Simulation summary

| Crystal | Space group | System | Theory | Remark | Surface energy σ [J/m2] |
|---|---|---|---|---|---|
| CaHfN$_2$ (calcium hafnium nitride) | R-3m | (11-20) facet, slab thickness = 11.4 Å | GGA-PBEsol | - | 2.25 |
| CaCuO$_2$ (calcium copper oxide) | Cmmm | (110) facet, slab thickness = 8.1 Å | GGA-PBEsol | - | 1.20 |
| chalcopyrite N$_2$SnZn(110) slab | I-42d | slab thickness = 6.7 Å | PET-OMat-S+D3(BJ) (machine-learned potential) | - | 1.79 |
| BaCa2Sn | Cmcm | (001) surface, 18.0 Å film | HSE | doubtful: it includes the strain energy of another functional's geometry | 0.61 |
| LuPdAl intermetallic | P-62m | (10-10) facet, slab thickness = 6.2 Å | HSE | doubtful: it includes the strain energy of another functional's geometry | 1.59 |
| W3B | Cmcm | (010) surface, 13.8 Å film | PET-MAD-S 1.6 (machine-learned potential) | - | 3.31 |
| Pd$_3$Sb$_2$ (palladium antimonide) | Ibam | (010) facet, slab thickness = 21.7 Å | r²SCAN+rVV10 | - | 0.82 |
| CNTa$_2$(11-20) slab | P-6m2 | slab thickness = 6.0 Å | PET-OMAD-S (machine-learned potential) | - | 2.91 |